YPd3 on 6H-SiC(000-1) by DFT (r2SCAN) → interface energy 1.10 J/m²